Computed values

compound & symmetry & system & method & remark & top zone-centre optical mode [cm⁻¹] \\
\hline
Si$_3$Ge$_2$Sn & P3m1, no. 156 & - & PBEsol & without LO-TO splitting & 460 \\
Cu$_3$AsSe$_4$ & P$\bar{4}$3m, no. 215 & at p = 1.5 GPa & PET-OMat-S (machine-learned potential) & without LO-TO splitting & 210 \\